Simulation summary

Task: estimate the SOGGA result for B8 AlP.
Answer: density of states within about 0.4 eV of the Fermi level 0.201 states/eV per atom

Q: What does DFT-r2SCAN give for a neutral Se monovacancy (VSe) (next to 1 Cu, 1 Sc and 2 Zr) in scandium copper zirconium selenide ScCuZrSe₄ in Imma, #74 (28-atom cell, μi = μi(pure element))?
A: The formation energy is 3.9 eV.

Task: estimate the DFT-r2SCAN result for Pt incorporated on the Pd sublattice (PtPd) in lanthanum cobalt palladium phosphide LaCoPdP₂ in Cmme, #67 (1 out of 6).
Answer: density of states within about 0.4 eV of the Fermi level 0.422 states/eV per atom

Task: estimate the DFT-r2SCAN result for Pb substituting for Zr in Hf3Zr2CN4 in C2/m (1 in 6).
Answer: lattice constant a 5.646 Å, lattice constant b 3.260 Å, lattice constant c 13.54 Å, mean distance from the doped site to its 6 nearest neighbours 2.515 Å and change in volume per atom 2.846 %

Q: What does DFT-HSE06 give for intermetallic CrAl₃ (0001) in P6₃/mmc, #194 (6.8 Å slab) (remark: doubtful: it includes the strain energy of another functional's geometry)?
A: The surface energy is 1.0 J/m2.

Q: What does SCAN give for intermetallic HfZr₂Ga₂ in P4/mbm, #127?
A: The density of states within about 0.4 eV of the Fermi level is 0.995 states/eV per atom.

Task: estimate the DFT-r2SCAN result for intermetallic TaNb₂W₈ (110) in C2/m, #12 (9.3 Å slab).
Answer: mean distance to the nearest neighbour 2.633 Å, distance between the film's outermost nuclei 8.623 Å and shortest distance between two atoms 2.547 Å

Q: What does DFT-r2SCAN give for MnP-type ZrTe (110) (6.7 Å slab) (remark: doubtful: the cells may differ in a second way, such as a distortion that only some of them made, so their differences needn't come from the stated change)?
A: The distance between the film's outermost nuclei is 7.061 Å.

Q: What does DFT-PBEsol give for the (100) surface of RuCu5 in C2/m (7.7 Å film)?
A: The density of states within about 0.2 eV of the Fermi level is 0.579 states/eV per atom.

Task: estimate the DFT-r2SCAN result for the (100) face of magnesium palladium arsenide Mg₂Pd₃As₂ in C2/m, #12 (9.5 Å slab).
Answer: work function 4.6 eV

Task: estimate the DFT-r2SCAN result for Ni₂VPO₇ in Cm, #8.
Answer: largest spin moment on one atom 1.685 μB

Task: estimate the DFT-HSE06 result for a (100) film of ZrRh2 (about 11 Å thick, with Pt for the outermost Rh) (remark: doubtful: this k-mesh is coarse for a metal).
Answer: work function 4.0 eV

Q: What does HISS give for the (100) face of barium rhodium gallium arsenide BaRh₂GaAs in I4mm, #107 (6.3 Å slab) (remark: doubtful: it includes the strain energy of another functional's geometry)?
A: The surface energy is 1.2 J/m2.

Q: What does DFT-HSE06 give for Cu incorporated on the Hg sublattice (CuHg) in magnesium mercury zinc telluride MgHgZnTe₃ in Cm, #8 (1 out of 6)?
A: The calculated widest gap near the Fermi level is 1.518 eV and the calculated gap between filled and empty levels is 0.000 eV.

Task: estimate the DFT-r2SCAN result for S incorporated on the O sublattice (SO) (next to 4 Nd) in pyrochlore Nd₂Sn₂O₇ (1 out of 28).
Answer: net spin moment of the cell 24 μB and largest spin moment on one atom 2.684 μB

Task: estimate the DFT-r2SCAN result for intermetallic La₂Zr₃Zn₂ (112̄0) in R3m, #160 (10.2 Å slab).
Answer: surface energy 1.2 J/m2